| Crystal | Space group | Theory | Remark | Result |
|---|---|---|---|---|
| tetragonal intermetallic TiRuRhAl | #99 | DFT (r2SCAN) | - | shear modulus (Hill average) 111.9 GPa; Young's modulus (Hill average) 287.2 GPa; elastic constant C11 358.4 GPa; elastic constant C12 176.2 GPa; elastic constant C13 127.6 GPa; elastic constant C33 412.5 GPa |
| rhombohedral Ti₆CSb | #148 | MACE-MPA-0 (machine-learned potential) | - | shear modulus (Hill average) 57.77 GPa; Young's modulus (Hill average) 150.5 GPa; elastic constant C11 215.1 GPa; elastic constant C12 88.24 GPa; elastic constant C13 79.31 GPa; elastic constant C33 222.0 GPa |
| monoclinic In₃GaAsPSb₂ | #8 | PET-OMat-S+D3(BJ) (machine-learned potential) | - | shear modulus (Hill average) 24.74 GPa; Young's modulus (Hill average) 63.70 GPa; highest zone-centre vibration of the computed cell 328.3 cm⁻¹; energy of mixing from In3GaAs2Sb2 and In3GaP2Sb2 in the Cm structure -1.547 meV/atom; Poisson's ratio (Hill average) 0.287; Vickers hardness (empirical estimate) 3.736 GPa |
| SbAlPAs | Cc | DFT (PBEsol) | - | shear modulus (Hill average) 26.21 GPa; Young's modulus (Hill average) 65.87 GPa; Poisson's ratio (Hill average) 0.257; longitudinal speed of sound in a polycrystal 4.068 km/s; transverse speed of sound in a polycrystal 2.328 km/s; elastic Debye temperature 275.4 K |
| tetragonal lanthanum iron germanide LaFeGe | #109 | PET-OMat-S (machine-learned potential) | not the ground state | shear modulus (Hill average) 30.38 GPa; Young's modulus (Hill average) 75.84 GPa; elastic constant C11 84.52 GPa; elastic constant C12 29.51 GPa; elastic constant C13 33.15 GPa; elastic constant C33 91.86 GPa |
| triclinic intermetallic Ba₇CaCd₂ | #1 | MACE-MPA-0 (machine-learned potential) | - | shear modulus (Hill average) 7.94 GPa; Young's modulus (Hill average) 19.49 GPa; highest zone-centre vibration of the computed cell 102.9 cm⁻¹; energy of mixing from Ca4Cd and Ba4Cd in the I4/m structure 9.719 meV/atom; Poisson's ratio (Hill average) 0.227; longitudinal speed of sound in a polycrystal 2.378 km/s |
| orthorhombic BePbPAs | #24 | PET-OMat-S (machine-learned potential) | - | shear modulus (Hill average) 34.74 GPa; Young's modulus (Hill average) 87.10 GPa; Poisson's ratio (Hill average) 0.253; longitudinal speed of sound in a polycrystal 4.208 km/s; transverse speed of sound in a polycrystal 2.418 km/s; elastic Debye temperature 283.2 K |
| KLiTe | P63/mmc | PET-OMAD-S (machine-learned potential) | - | shear modulus (Hill average) 12.89 GPa; Young's modulus (Hill average) 30.76 GPa; elastic constant C11 42.40 GPa; elastic constant C12 10.03 GPa; elastic constant C13 9.48 GPa; elastic constant C33 18.75 GPa |
| rhombohedral Sr₂BN₂Cl | #166 | BEEF-vdW | - | shear modulus (Hill average) 17.28 GPa; Young's modulus (Hill average) 45.88 GPa; elastic constant C11 78.15 GPa; elastic constant C12 34.75 GPa; elastic constant C13 25.81 GPa |
| trigonal Cd₅ZnSe₄Te₂ | #156 | Stillinger-Weber (force field) | - | shear modulus (Hill average) 24.37 GPa; Young's modulus (Hill average) 62.89 GPa; elastic constant C11 84.81 GPa; elastic constant C12 34.42 GPa; elastic constant C13 30.91 GPa; elastic constant C33 87.74 GPa |
| trigonal lanthanum zirconium silver antimonide LaZrAg₂Sb₂ | #164 | SevenNet-0 (machine-learned potential) | - | shear modulus (Hill average) 13.94 GPa; Young's modulus (Hill average) 39.63 GPa; elastic constant C11 139.1 GPa; elastic constant C12 94.39 GPa; elastic constant C13 65.57 GPa; elastic constant C33 83.40 GPa |
| monoclinic TeSe | #5 | PET-OMAD-S (machine-learned potential) | - | shear modulus (Hill average) 24.26 GPa; Young's modulus (Hill average) 56.94 GPa; highest zone-centre vibration of the computed cell 197.6 cm⁻¹; energy of mixing from Te and Se in the P3121 structure -19.15 meV/atom; Poisson's ratio (Hill average) 0.173; longitudinal speed of sound in a polycrystal 3.154 km/s |
| orthorhombic Sr₂OBr₂ | #72 | SevenNet-l3i5+D3(BJ) (machine-learned potential) | - | shear modulus (Hill average) 9.83 GPa; Young's modulus (Hill average) 26.96 GPa; highest zone-centre vibration of the computed cell 469.8 cm⁻¹; Poisson's ratio (Hill average) 0.371; longitudinal speed of sound in a polycrystal 3.352 km/s; transverse speed of sound in a polycrystal 1.516 km/s |
| orthorhombic intermetallic Ta₄Nb₄CoRu | #65 | PET-OMat-S (machine-learned potential) | - | shear modulus (Hill average) 52.03 GPa; Young's modulus (Hill average) 143.5 GPa; highest zone-centre vibration of the computed cell 246.7 cm⁻¹; energy of mixing from Ta2Nb2Ru and Ta2Nb2Co in the I4/mmm structure 7.505 meV/atom; Poisson's ratio (Hill average) 0.379; longitudinal speed of sound in a polycrystal 4.677 km/s |
| cubic intermetallic VMnFeSn | #216 | PET-OMat-S (machine-learned potential) | - | shear modulus (Hill average) 89.73 GPa; Young's modulus (Hill average) 234.1 GPa; elastic constant C11 311.9 GPa; elastic constant C12 143.4 GPa; elastic constant C44 93.60 GPa; Poisson's ratio (Hill average) 0.304 |
| rhombohedral Zn₈S₆SeTe | #160 | DFT (PBEsol) | - | shear modulus (Hill average) 31.89 GPa; Young's modulus (Hill average) 83.28 GPa; elastic constant C11 121.9 GPa; elastic constant C12 48.96 GPa; elastic constant C13 42.04 GPa; elastic constant C33 133.0 GPa |
| triclinic Ge₂AsPSe₂ | #2 | MACE-MPA-0+D3(BJ) (machine-learned potential) | - | shear modulus (Hill average) 13.67 GPa; Young's modulus (Hill average) 35.18 GPa; highest zone-centre vibration of the computed cell 292.1 cm⁻¹; Poisson's ratio (Hill average) 0.286 |
| orthorhombic potassium indium fluoride KIn₂F₇ | #65 | DFT (PBEsol) | - | shear modulus (Hill average) 25.14 GPa; Young's modulus (Hill average) 67.45 GPa; Poisson's ratio (Hill average) 0.341; longitudinal speed of sound in a polycrystal 4.856 km/s; transverse speed of sound in a polycrystal 2.384 km/s |
| LaSi2NbO8 | I-4m2 | PET-OMat-S (machine-learned potential) | - | shear modulus (Hill average) 60.49 GPa; Young's modulus (Hill average) 162.1 GPa; elastic constant C11 295.1 GPa; elastic constant C12 49.19 GPa; elastic constant C13 117.8 GPa; elastic constant C33 405.9 GPa |
| orthorhombic Rb₂K₂Sr₃CaAs₄ | #42 | MACE-MPA-0+D3(BJ) (machine-learned potential) | - | shear modulus (Hill average) 8.73 GPa; Young's modulus (Hill average) 23.10 GPa; Poisson's ratio (Hill average) 0.323; longitudinal speed of sound in a polycrystal 3.170 km/s; transverse speed of sound in a polycrystal 1.620 km/s; elastic Debye temperature 164.5 K |
| rhombohedral Hg₅S₄Te | #160 | Stillinger-Weber (force field) | - | shear modulus (Hill average) 20.13 GPa; Young's modulus (Hill average) 54.48 GPa; elastic constant C11 88.17 GPa; elastic constant C12 49.44 GPa; elastic constant C13 46.15 GPa; elastic constant C33 96.60 GPa |
| Ti2ZnAl | P4/mmm | SevenNet-0 (machine-learned potential) | - | shear modulus (Hill average) 26.56 GPa; Young's modulus (Hill average) 74.54 GPa; elastic constant C11 148.4 GPa; elastic constant C12 119.8 GPa; elastic constant C13 114.1 GPa; elastic constant C33 165.3 GPa |
| Zr2NbMoC3 | R3m | SevenNet-l3i5 (machine-learned potential) | - | shear modulus (Hill average) 81.38 GPa; Young's modulus (Hill average) 213.8 GPa; elastic constant C11 335.2 GPa; elastic constant C12 154.3 GPa; elastic constant C13 121.5 GPa; elastic constant C33 274.6 GPa |
| orthorhombic cesium gold bromide Cs₂AuBr | #63 | PET-MAD-S 1.6 (machine-learned potential) | - | shear modulus (Hill average) 4.95 GPa; Young's modulus (Hill average) 12.86 GPa; Poisson's ratio (Hill average) 0.299; longitudinal speed of sound in a polycrystal 1.849 km/s; transverse speed of sound in a polycrystal 0.989 km/s; elastic Debye temperature 92.77 K |
| monoclinic TiSi₂O₆ | #5 | DFT (r2SCAN) | - | shear modulus (Hill average) 24.60 GPa; Young's modulus (Hill average) 54.00 GPa; highest zone-centre vibration of the computed cell 1114 cm⁻¹; energy of mixing from SiO2 and TiO2 in the P3221 structure 7.821 meV/atom; longitudinal speed of sound in a polycrystal 4.628 km/s; transverse speed of sound in a polycrystal 3.091 km/s |
| B3 BeSe | - | PET-OMAD-S (machine-learned potential) | - | shear modulus (Hill average) 51.32 GPa; Young's modulus (Hill average) 125.6 GPa; elastic constant C11 124.0 GPa; elastic constant C12 51.49 GPa; elastic constant C44 64.80 GPa; highest zone-centre vibration of the computed cell 601.7 cm⁻¹ |
| rhombohedral HgZnSSe | #160 | DFT (PBEsol) | - | shear modulus (Hill average) 20.46 GPa; Young's modulus (Hill average) 55.20 GPa; elastic constant C11 88.49 GPa; elastic constant C12 43.27 GPa; elastic constant C13 43.98 GPa; elastic constant C33 112.1 GPa |
| KGaAsH | P3m1 | DFT (PBEsol) | - | shear modulus (Hill average) 22.87 GPa; Young's modulus (Hill average) 56.07 GPa; elastic constant C11 93.66 GPa; elastic constant C12 26.32 GPa; elastic constant C13 17.00 GPa |
| CaCd3F8 | Pm-3m | DFT (r2SCAN) | - | shear modulus (Hill average) 37.02 GPa; Young's modulus (Hill average) 99.67 GPa; highest zone-centre vibration of the computed cell 405.5 cm⁻¹; energy of mixing from CaF2 and CdF2 in the Fm-3m structure 1.697 meV/atom; Poisson's ratio (Hill average) 0.346; longitudinal speed of sound in a polycrystal 5.332 km/s |
| cubic Rb₂SeI₆ | #225 | DFT (PBEsol) | - | shear modulus (Hill average) 6.08 GPa; Young's modulus (Hill average) 15.89 GPa; elastic constant C11 18.74 GPa; elastic constant C12 11.29 GPa; elastic constant C44 8.44 GPa |
| Ba2Al3Si | P-6m2 | PET-OMAD-S (machine-learned potential) | - | shear modulus (Hill average) 26.96 GPa; Young's modulus (Hill average) 66.11 GPa; elastic constant C11 86.08 GPa; elastic constant C12 31.20 GPa; elastic constant C13 20.17 GPa; elastic constant C33 57.35 GPa |
| LaAgN | P4/nmm | PET-MAD-S 1.6 (machine-learned potential) | - | shear modulus (Hill average) 49.22 GPa; Young's modulus (Hill average) 124.9 GPa; elastic constant C11 173.3 GPa; elastic constant C12 85.55 GPa; elastic constant C13 44.37 GPa; elastic constant C33 133.5 GPa |